Simulation summary

- La2Au6SnSiAl2 (C2/m): PBE (remark: doubtful: the cell and its end members may not have kept one structure) LaAu3SiAl–LaAu3SnAl mixing energy (P2/m endmembers as reference) 10.87 meV per atom